First-principles data

tetragonal SrBaRhO4 (space group I4mm, no. 107), +2.4% biaxial strain in the (001) plane | PET-OMat-S (machine-learned potential) | volume: 15.4 Å³ per atom
GeSi5 (space group C2/m), +1% uniaxial strain along [010] | GFN1-xTB (tight binding) | volume: 22.5 Å³ per atom
rhombohedral ZnSnO3 (space group R3c, no. 161) | LDA | formation energy: -1.87 eV per atom
trigonal HfZr2O6 (space group P-3m1, no. 164) | PBEsol | calculated smallest direct gap: 3.691 eV